Simulation summary

PBEsol run on Na2MnSiSe4 [P-4], neutral Si vacancy, 32-atom cell finished: net spin magnetisation per cell = 0.000 μ_B, max. atomic spin moment m_s = 3.457 μ_B
r²SCAN run on Bi3InO6 [R-3], Zn substituting for In (site 2 of 2), 1 in 4 finished: net spin magnetisation per cell = 1 μ_B, max. atomic spin moment m_s = 0.077 μ_B
TASK run on RbKMgH4 [I4mm], neutral missing Mg atom (v_Mg), supercell of 63 atoms finished: net spin magnetisation per cell = 2 μ_B, max. atomic spin moment m_s = 0.089 μ_B
PBEsol run on sillimanite (Al2SiO5) [Pnma], Cu substituting for Al (6-fold site), 1 in 8 finished: net spin magnetisation per cell = 2 μ_B, max. atomic spin moment m_s = 0.996 μ_B
r2SCAN+rVV10 run on zinc-blende SiGe [F-43m], Zn substituting for Si, 1 in 27 (remark: doubtful: the moment doesn't fit the electron count, so bands are partly filled on this k-mesh) finished: net spin magnetisation per cell = 0.750 μ_B, max. atomic spin moment m_s = 0.055 μ_B
r²SCAN run on zincblende beryllium selenide [F-43m], Pt replacing Be (Pt_Be), 1 of 27 replaced finished: net spin magnetisation per cell = 1.998 μ_B, max. atomic spin moment m_s = 0.842 μ_B
HSE06 run on UCuPO [P4/nmm], Ni substituting for Cu, 1 in 8 finished: net spin magnetisation per cell = 15.98 μ_B, max. atomic spin moment m_s = 1.683 μ_B
r²SCAN run on Ba2CN2I2 [C2/m], neutral I-on-C antisite (I_C), supercell of 28 atoms finished: net spin magnetisation per cell = 1 μ_B, max. atomic spin moment m_s = 0.314 μ_B
HSE06 run on Mn3SnC [Pm-3m], Cl replacing C (Cl_C), 1 of 7 replaced finished: net spin magnetisation per cell = 65.75 μ_B, max. atomic spin moment m_s = 3.071 μ_B
MS0 run on epsilon-diindium trisulfide, Sb replacing S (Sb_S), 1 of 24 replaced finished: net spin magnetisation per cell = 1 μ_B, max. atomic spin moment m_s = 0.232 μ_B
r2SCAN+rVV10 run on rhombohedral dibismuth triselenide, Ni replacing Bi (Ni_Bi), 1 of 14 replaced (remark: doubtful: the moment doesn't fit the electron count, so bands are partly filled on this k-mesh) finished: net spin magnetisation per cell = 1.506 μ_B, max. atomic spin moment m_s = 1.362 μ_B
rVV10 run on NiC2N2S2 [C2/m], Pt replacing Ni (Pt_Ni), 1 of 4 replaced finished: net spin magnetisation per cell = 6 μ_B, max. atomic spin moment m_s = 1.330 μ_B
r2SCAN+rVV10 run on Cs3SO4F [P-43m], neutral H interstitial, 36-atom cell finished: net spin magnetisation per cell = 1 μ_B
r2SCAN+D3(BJ) run on HfZrVS6 [R3], neutral interstitial Hf (Hf_i), supercell of 36 atoms finished: net spin magnetisation per cell = 8 μ_B, max. atomic spin moment m_s = 1.754 μ_B
r²SCAN run on Mn3WO6 [R-3], neutral missing Mn atom (v_Mn), supercell of 40 atoms (remark: not the ground state) finished: net spin magnetisation per cell = 53 μ_B, max. atomic spin moment m_s = 4.280 μ_B
PBEsol run on Ba2ZrPdO6 [Fm-3m], vanadium replacing Zr, 1 of 4 replaced (remark: doubtful) finished: net spin magnetisation per cell = 0.407 μ_B, max. atomic spin moment m_s = 0.088 μ_B
MS0 run on wolframite-type zinc tungsten oxide, Si replacing Zn (Si_Zn), 1 of 4 replaced finished: net spin magnetisation per cell = 2 μ_B, max. atomic spin moment m_s = 0.678 μ_B
PBEsol run on wolframite-type InVO4 [P2/c, monoclinic], Er on the In site, substitution level 1/4 finished: net spin magnetisation per cell = 3 μ_B, max. atomic spin moment m_s = 2.869 μ_B
LDA run on FeZrBr6 [C2/m], Te replacing Br (Te_Br) (site 2 of 2), 1 of 24 replaced finished: net spin magnetisation per cell = 0.994 μ_B
r2SCAN+D3(BJ) run on Cs5Br3I2 [C2/m], Se substituting for I, 1 in 6 finished: net spin magnetisation per cell = 1 μ_B, max. atomic spin moment m_s = 0.888 μ_B
r2SCAN+rVV10 run on barium orthovanadate [R-3m], Mg replacing vanadium (Mg_V), 1 of 4 replaced finished: net spin magnetisation per cell = 3 μ_B, max. atomic spin moment m_s = 0.811 μ_B
BLYP run on BaRuSbO6 [P312], neutral H at an interstitial site (H_i), supercell of 27 atoms finished: net spin magnetisation per cell = 8 μ_B, max. atomic spin moment m_s = 1.734 μ_B
r2SCAN+rVV10 run on beta-gallium monoselenide [P6_3/mmc], Fe replacing Ga (Fe_Ga), 1 of 16 replaced finished: net spin magnetisation per cell = 5 μ_B, max. atomic spin moment m_s = 3.651 μ_B
r2SCAN+D3(BJ) run on ZrSn4S4Se6 [P3m1], neutral missing Se atom (v_Se) (site 5 of 6), supercell of 45 atoms (remark: doubtful: the moment doesn't fit the electron count, so bands are partly filled on this k-mesh) finished: net spin magnetisation per cell = 1.75 μ_B, max. atomic spin moment m_s = 0.310 μ_B
r2SCAN+rVV10 run on zincblende zinc telluride, Ti replacing Zn (Ti_Zn), 1 of 16 replaced finished: net spin magnetisation per cell = 2 μ_B, max. atomic spin moment m_s = 1.625 μ_B
r2SCAN+rVV10 run on tetradymite-type Bi2Se2Te, Ru replacing Bi (Ru_Bi), 1 of 14 replaced finished: net spin magnetisation per cell = 1 μ_B
rVV10 run on HFeO2 [P1], Co replacing Fe (Co_Fe) (site 2 of 2), 1 of 16 replaced finished: net spin magnetisation per cell = 5 μ_B, max. atomic spin moment m_s = 3.575 μ_B
PBEsol run on Cu3Au-type Pt3Sn, Co replacing Pt (Co_Pt), 1 of 24 replaced (remark: doubtful) finished: net spin magnetisation per cell = 1.431 μ_B
r2SCAN+D3(BJ) run on MgMo3S4 [P-1], Sc replacing Mg (Sc_Mg), 1 of 4 replaced finished: net spin magnetisation per cell = 1 μ_B, max. atomic spin moment m_s = 0.288 μ_B
MS0 run on NaBiHf2O6 [C2/m], Cl replacing O (Cl_O) (2-fold site), 1 of 18 replaced finished: net spin magnetisation per cell = 1.003 μ_B, max. atomic spin moment m_s = 0.348 μ_B
DSH run on Ba4SeTe3 [Cmmm], P substituting for Se, 1 in 4 finished: net spin magnetisation per cell = 1 μ_B, max. atomic spin moment m_s = 0.323 μ_B
MVS run on m-lanthanum orthoniobate, vanadium replacing La, 1 of 4 replaced finished: net spin magnetisation per cell = 2.001 μ_B, max. atomic spin moment m_s = 1.810 μ_B